{"formula": "luzonite Cu3AsS4", "xc": "PBEsol", "mean density of states in a window of roughly ±0.4 eV centred on E_F [states/eV per atom]": 0.257}
{"formula": "Ta5CN4", "sg": "P-6m2, no. 187", "case": "v_Ta (q = 0) defect (site 1 of 3), supercell of 40 atoms", "xc": "r2SCAN-L", "mean density of states in a window of roughly ±0.4 eV centred on E_F [states/eV per atom]": 0.262}
{"formula": "Sb3AsTe3", "sg": "C2/m", "case": "neutral Li interstitial, 42-atom cell", "xc": "r2SCAN", "mean density of states in a window of roughly ±0.4 eV centred on E_F [states/eV per atom]": 0.344}
{"formula": "C11b Cr2Al", "sg": "I4/mmm, no. 139", "case": "Au_Cr defect, 1 of 18 replaced", "xc": "HSE06", "mean density of states in a window of roughly ±0.4 eV centred on E_F [states/eV per atom]": 0.414}
{"formula": "D019 MoCo3", "case": "Al_Mo defect, 16.7% Al-doped", "xc": "PBEsol", "mean density of states in a window of roughly ±0.4 eV centred on E_F [states/eV per atom]": 1.007, "total magnetic moment per cell [μ_B]": 0.000, "highest spin magnetic moment among all atomic sites [μ_B]": 0.000}
{"formula": "vanadium disulfide", "sg": "P6_3mc, no. 186", "xc": "vdW-DF-C09", "mean density of states in a window of roughly ±0.4 eV centred on E_F [states/eV per atom]": 0.596}
{"formula": "Nb2Mo2S3Se5", "sg": "Cm, no. 8", "case": "P_Se defect (site 1 of 5), 1 of 15 replaced", "xc": "r2SCAN+rVV10", "mean density of states in a window of roughly ±0.4 eV centred on E_F [states/eV per atom]": 0.407}
{"formula": "CsRbHgF6", "sg": "P3m1", "case": "neutral H interstitial, 27-atom cell", "xc": "LDA", "remark": "doubtful: the cells may differ in a second way, such as a distortion that only some of them made, so their differences needn't come from the stated change", "mean density of states in a window of roughly ±0.4 eV centred on E_F [states/eV per atom]": 0.588}
{"formula": "GeSiC3", "sg": "Imm2", "case": "B substituting for C (next to 3 C), 1 in 30", "xc": "GFN1-xTB (tight binding)", "mean density of states in a window of roughly ±0.4 eV centred on E_F [states/eV per atom]": 0.088}
{"formula": "TaCoTe2", "sg": "P2_1/c, no. 14", "case": "Se_Te defect (5-fold site), 1 of 16 replaced", "xc": "optB88-vdW", "mean density of states in a window of roughly ±0.4 eV centred on E_F [states/eV per atom]": 0.710}
{"formula": "CoCrFeO4", "sg": "Imma", "case": "neutral O vacancy (next to 1 Co, 2 Cr and 1 Fe), 28-atom cell", "xc": "r2SCAN", "remark": "not the ground state", "mean density of states in a window of roughly ±0.4 eV centred on E_F [states/eV per atom]": 0.226, "spin polarization near the Fermi level [%]": -39.05, "total magnetic moment per cell [μ_B]": 43.95, "highest spin magnetic moment among all atomic sites [μ_B]": 3.869}
{"formula": "Sn2Pt2S3Se5", "sg": "P3m1", "xc": "r2SCAN+rVV10", "mean density of states in a window of roughly ±0.4 eV centred on E_F [states/eV per atom]": 0.139}
{"formula": "NbMo3S4Se4", "sg": "P-6m2, no. 187", "xc": "HSE06+D3(BJ)", "mean density of states in a window of roughly ±0.4 eV centred on E_F [states/eV per atom]": 0.172, "G_VRH [GPa]": 49.16, "E_VRH [GPa]": 119.4, "C11 [GPa]": 222.7, "C12 [GPa]": 59.98, "C13 [GPa]": 14.21}
{"formula": "Nb5Ge2Sb", "sg": "Fmmm, no. 69", "case": "As_Sb defect, 1 of 4 replaced", "xc": "HSE06", "mean density of states in a window of roughly ±0.4 eV centred on E_F [states/eV per atom]": 0.440}
{"formula": "MnCo3Al4", "sg": "P4/mmm", "xc": "r2SCAN", "remark": "doubtful", "mean density of states in a window of roughly ±0.4 eV centred on E_F [states/eV per atom]": 0.352, "spin polarization near the Fermi level [%]": -15.54, "highest spin magnetic moment among all atomic sites [μ_B]": 2.809}
{"formula": "MgAg3Ga3", "sg": "R-3", "xc": "r2SCAN+D3(BJ)", "mean density of states in a window of roughly ±0.4 eV centred on E_F [states/eV per atom]": 0.227}
{"formula": "La6In2C", "sg": "Fm-3m", "case": "neutral In-on-La antisite, 36-atom cell", "xc": "PBEsol", "mean density of states in a window of roughly ±0.4 eV centred on E_F [states/eV per atom]": 1.008}
{"formula": "rock-salt indium(III) phosphide", "sg": "Fm-3m, no. 225", "xc": "HSE06", "mean density of states in a window of roughly ±0.4 eV centred on E_F [states/eV per atom]": 0.395}
{"formula": "SrPd2Bi2", "sg": "P-1, no. 2", "case": "Mg_Bi defect (5-fold site), 1 of 12 replaced", "xc": "PBEsol", "mean density of states in a window of roughly ±0.4 eV centred on E_F [states/eV per atom]": 0.474}
{"formula": "Fe6Si", "sg": "R-3m, no. 166", "xc": "r2SCAN", "mean density of states in a window of roughly ±0.4 eV centred on E_F [states/eV per atom]": 0.581, "spin polarization near the Fermi level [%]": -35.99, "highest spin magnetic moment among all atomic sites [μ_B]": 2.702}
{"formula": "IrInO4", "sg": "I4_1md, no. 109", "case": "v_Ir (q = 0) defect, supercell of 24 atoms", "xc": "SCAN", "mean density of states in a window of roughly ±0.4 eV centred on E_F [states/eV per atom]": 0.516}
{"formula": "Y8ZnAs3Te4", "sg": "R-3m", "case": "Al substituting for As, 1 in 6", "xc": "PBEsol", "mean density of states in a window of roughly ±0.4 eV centred on E_F [states/eV per atom]": 0.462}
{"formula": "Pt3Au", "sg": "R-3m, no. 166", "case": "C_i (q = 0) defect, supercell of 36 atoms", "xc": "r2SCAN", "mean density of states in a window of roughly ±0.4 eV centred on E_F [states/eV per atom]": 0.995}
{"formula": "U2Ir2Sn", "sg": "P4/mbm, no. 127", "case": "v_U (q = 0) defect, supercell of 30 atoms", "xc": "PBEsol", "mean density of states in a window of roughly ±0.4 eV centred on E_F [states/eV per atom]": 2.059, "spin polarization near the Fermi level [%]": 25.27, "total magnetic moment per cell [μ_B]": 5.549, "highest spin magnetic moment among all atomic sites [μ_B]": 0.784}